Computed values

r2SCAN+D3(BJ)+SOC predicts that Nb5Ta3Sc [Imm2] (remark: doubtful: it includes the strain energy of another functional's geometry) has an enthalpy of formation of 0.1 eV atom⁻¹.

PBEsol gives the (101) surface of Hf2MoSi2 [P4/mbm] (11.4 Å film) a computed E_gap of 0.0 eV.

HSE06 predicts that the (11-20) face of GaZn2Sc3 [P-3m1] (7.0 Å film) has a computed E_gap of 0.0 eV.

HSE06 predicts that a neutral Pt vacancy (next to 2 Cr, 8 Pt and 2 Sb) in Pt6CrSb [P4/mmm] (32-atom cell) has a DOS near EF (about ±0.4 eV) of 0.423 states/eV per atom, a spin polarization near the Fermi level of 18.61 %, a net spin magnetisation per cell of 17.06 μB and a max. atomic spin moment ms of 3.431 μB.

mBEEF gives a Si dopant on a C site (site 2 of 4) in Mo5W2C7 [P-6m2] (4.76% Si) a DOS near EF (about ±0.4 eV) of 0.229 states/eV per atom.

PBEsol gives Ag8Au3 [C2/m] a lowest zone-center optical phonon frequency (negative if imaginary) of 48.33 1/cm.

rev-vdW-DF2 predicts that a neutral Pt-on-Ge antisite (3-fold site) in La3Pt2Pd2Ge4 [Immm] (33-atom cell) has a DOS near EF (about ±0.4 eV) of 0.653 states/eV per atom.

HSE06 predicts that As substituting for Ge in Hf2PdGe2 [P4/mbm] (1 in 12) has a DOS near EF (about ±0.4 eV) of 0.295 states/eV per atom.

r2SCAN+SOC predicts that a Sn dopant on an As site (site 1 of 7) in Al7InAs7Sb [Cm] (1 in 21) (remark: doubtful: it includes the strain energy of another functional's geometry) has an energy of substitution of 2.6 eV.

PBEsol predicts that the (100) face of MnCaSb2 [P4/nmm] (6.4 Å film) (remark: not the ground state) has a magnetization M of 0.6 μB/atom.

BEEF-vdW gives NiZnYGe2 [I-4m2] a DOS near EF (about ±0.4 eV) of 0.257 states/eV per atom.

r2SCAN predicts that the (110) face of MgBa2SO6 [Fm-3m] (5.5 Å film) has an average nearest-neighbor distance of 1.922 Å, a slab thickness between the outermost nuclei of 4.856 Å and a minimum nearest-neighbour distance of 1.541 Å.

HSE06+D3(BJ) gives MoNbS3Se [Cm] a DOS near EF (about ±0.4 eV) of 0.196 states/eV per atom, a spin polarization near the Fermi level of 6.53 % and a max. atomic spin moment ms of 0.450 μB.

HSE06 predicts that Mn substituting for W (next to 6 Mo and 2 W) in W5Mo7 [C2/m] (1 in 15) (remark: doubtful: it includes the strain energy of another functional's geometry) has an energy of substitution of 1.0 eV.

SevenNet-l3i5 (machine-learned potential) gives a Se dopant on an O site (site 1 of 2) in Rh4BaO8 [R-3m] (1 in 16) an energy of substitution of 1.9 eV.

r2SCAN gives a sheet of Ag2HfCl6 an electron affinity (EA) of 4.1 eV.

PBEsol gives a film with its surfaces parallel to the (100) planes of InPd7 (about 8 Å thick) a DOS near EF (about ±0.2 eV) of 1.309 states/eV per atom.

PBEsol predicts that an Al dopant on a B site in Eu3B2O6 [R-3c] (1 in 8) has a net spin magnetisation per cell of 82 μB and a max. atomic spin moment ms of 6.632 μB.

r2SCAN+SOC predicts that Pd2Ta [Immm] has a DOS near EF (about ±0.2 eV) of 0.559 states/eV per atom and a mean Fermi speed of 5.244 10⁵ m/s.

PBEsol predicts that the (110) face of Zn3La2Ba [P4/mmm] (10.7 Å film) has a surface energy σ of 0.7 J m⁻².

PET-OMat-S (machine-learned potential) predicts that an Au dopant on a Cu site in CuAsO4 [I-4] (1 in 4) has an energy of substitution of 0.7 eV.

PBEsol gives the (101) surface of Sc2HfRu3 [P4/mmm] (12.1 Å film) a DOS near EF (about ±0.2 eV) of 0.715 states/eV per atom.

HISS gives the (010) surface of RbKSe5 [Cm] (12.6 Å film) a computed minimum direct energy gap of 1.900 eV.

LDA gives the (11-20) face of 2H-aluminum phosphide (7.7 Å film) an electron affinity (EA) of 4.1 eV.

PBEsol gives the (001) surface of CsInBr3 [P-1] (8.7 Å film) a surface energy σ of 0.1 J m⁻².

BLYP gives CsNaSe [P4/nmm] a computed widest band gap in the vicinity of the Fermi level of 2.195 eV and a computed ε(lowest unoccupied) − ε(highest occupied) of 2.195 eV.

HSE06 gives a (100) film of BaCoSi2 (about 10 Å thick (on the ordered crystal's own axes), with Ca for the outermost Ba) a computed E_gap of 0.0 eV.

r2SCAN gives the (11-20) surface of Mg2Pd4AuBi [R-3m] (9.1 Å film) a computed E_gap of 0.0 eV.

PBEsol gives the (010) face of Bi2S2Se [Immm] (8.3 Å film) a surface energy σ of 0.3 J m⁻².

HSE06 gives a neutral Zn vacancy (site 1 of 3) in Zn6Ag6Sr [C2/m] (26-atom cell, from the pure elements) (remark: doubtful: it includes the strain energy of another functional's geometry) a ΔEf of 0.8 eV.

r2SCAN predicts that Be2Si2As3P [C2] has a volume per atom of 18 Å³/atom.

PET-OMat-S (machine-learned potential) predicts that a Mn dopant on a Ti site (next to 6 Pt, 4 Ti and 2 Zn) in ZnPt2Ti3 [Pmma] (1 in 12) has an energy of substitution of 0.7 eV.